Simulation summary

| Compound | Symmetry | Theory | Result |
|---|---|---|---|
| Hg$_{4}$O$_{2}$BrF | Cc | r2SCAN+rVV10 | ρ 9.75 g/cc; energy relative to competing phases 24 meV/atom; E$_{coh}$ per atom 2.05 eV/atom |
| ZnMnF$_{6}$ | R$\bar{3}$ | r2SCAN meta-GGA | ρ 4.16 g/cc; energy relative to competing phases -84 meV/atom; E$_{coh}$ per atom 3.90 eV/atom |
| monoclinic Na$_{2}$CoSiO$_{4}$ | - | DFT (PBE) | ρ 3.15 g/cc; energy relative to competing phases 68 meV/atom; E$_{coh}$ per atom 4.94 eV/atom |
| Li2PtAl | F-43m | r2SCAN+rVV10 | ρ 7.27 g/cc; energy relative to competing phases -19 meV/atom; E$_{coh}$ per atom 3.97 eV/atom; total density of states (TDOS) at E$_{F}$ 0.33 per eV per atom |
| dolomite-type LuCr(BO$_{3}$)$_{2}$ | - | r2SCAN+U | ρ 5.77 g/cc; energy relative to competing phases 7 meV/atom |
| NiGa | P2$_{1}$3 | DFT (PBE) | ρ 8.37 g/cc; energy relative to competing phases -2 meV/atom; E$_{coh}$ per atom 4.09 eV/atom; total density of states (TDOS) at E$_{F}$ 0.37 per eV per atom |
| EuZn | Pm-3m | r2SCAN meta-GGA | ρ 7.02 g/cc; energy relative to competing phases -35 meV/atom; E$_{coh}$ per atom 2.12 eV/atom; total density of states (TDOS) at E$_{F}$ 0.72 per eV per atom |
| OsVF$_{6}$ | P$\bar{1}$ | r2SCAN+U | ρ 5.83 g/cc |